First-principles data

otherwise H-saturated Si(001)(2×1), reaction BH3(g) → BH2* + H* (dissociative adsorption) at the two atoms of one dimer (bare Si and bare Si), 2.36 nm² supercell by r2SCAN+rVV10 (remark: the saddle covers only a later part of the step) -> R(B-Si) in the transition-state geometry, new bond 1.98 Å, R(H-Si) in the transition-state geometry, new bond 1.53 Å, d(B–H) at the TS (bond cleaved) 1.87 Å, lower bound on the magnitude of the imaginary frequency at the transition state 306 1/cm